Calculated properties

According to DFT-PBEsol, Ga₂Be₁₁Pd₁₃ in #65 has a magnetization M of 0.00 μ_B/atom.

According to DFT (r2SCAN), CoNiGeAs in Pmn21 has a magnetization M of 0.16 μ_B/atom.

According to DFT (r2SCAN), CrWTa₅C₅ in #8 has a magnetization M of 0.00 μ_B/atom.

At the r2SCAN+rVV10 level, pyrochlore yttrium hafnate shows a magnetization M of 0.00 μ_B/atom.